Within LDA, trigonal Ru2Ga2Ge in P-3m1, No. 164 is found to have a calculated band gap of 0.00 eV.
Within PBEsol, monoclinic AuCdGaTe3 in Cm, No. 8 is found to have a calculated band gap of 0.00 eV.
Within MN15, orthorhombic Cd5SSe3Te in Imm2, No. 44 is found to have a calculated band gap of 2.30 eV.
Within LDA, trigonal tribarium diantimonide in P-3m1, No. 164 is found to have a calculated band gap of 0.00 eV.